First-principles data

a (11-20)-oriented rhombohedral Ga2Al2BAs5 surface in R3m, No. 160 (7.8 Å film) was studied in HSE06 hybrid DFT, where its computed smallest direct gap equals 1.769 eV. Within HSE06 hybrid DFT, In substituting for Al (site 3 of 6) in Al4As3Sb in Cm (1 in 24) is found to have a computed widest gap near the Fermi level of 1.709 eV and a computed gap between filled and empty levels of 1.709 eV. Within DFT-LDA, tetragonal AgHg2AlSe4 in I-42m, No. 121 (remark: doubtful: it includes the strain energy of another functional's geometry) is found to have a formation energy of -0.37 eV per atom. Within GGA-PBEsol, tetragonal LiSbO2 in P4/nmm, No. 129 is found to have a volume of 13.0 Å³ per atom.